Computed values

Crystal; Case; Functional; Result
Si(001)-(2×1) with all other surface sites capped by Cl; reaction SiH2Cl2(g) → SiHCl2* + H* (dissociative adsorption) at the two atoms of one dimer (bare Si and bare Si), 2.36 nm² cell; r²SCAN+rVV10; "ZPE shift of the forward reaction barrier, from the adsorbed state -0.03 eV; ΔE_ZPE of the TS with respect to the separated reactants -0.01 eV; ZPE correction to the adsorption energy of the unreacted adsorbed state 0.02 eV; zero-point energy correction to the reaction energy from the separated reactants to the product 0.03 eV"
α-cristobalite SiO2(101) with 4.9 single Si-OH groups per nm²; "reaction O-H* + Cu(dmap)2 → O-Cu(dmap)* + Hdmap (first ligand exchange; dmap = 1-dimethylamino-2-propoxo), 1.63 nm² cell"; r²SCAN+rVV10; "ZPE shift of the forward reaction barrier, from the adsorbed state -0.07 eV; ΔE_ZPE of the TS with respect to the separated reactants -0.09 eV; ZPE correction to the adsorption energy of the unreacted adsorbed state -0.02 eV; ΔZPE of reaction (separated reactants → separated products) 0.03 eV"